cubic boron arsenide (F-43m, no. 216), substitutional zinc impurity at the boron site, in its lowest form at each charge
functional: HSE06
remark: a charge isn't stable at this strain; not checked against measurements
defect level (0/-1) above E<sub>v</sub> with +2% biaxial strain in the (001) plane, in the energetically preferred orientation: -0.049 eV